Computed values

compound, symmetry, case, method, EA [eV]
Mg2C3, Pnnm, "(100) surface, 7.9 Å film", r²SCAN, 3.72
ZnNaCsS2, -, "film with its surfaces parallel to the (001) planes, ~8 Å thick, indexed on the ordered crystal's axes", vdW-DF3-opt1, 2.54
(11-20)-oriented LuLiTe2 surface, #164, slab thickness = 4.2 Å, r2SCAN+D3(BJ)-ATM, 3.83
TlMnSbI6, P312, "(11-20) surface, 15.0 Å film", r²SCAN, 3.86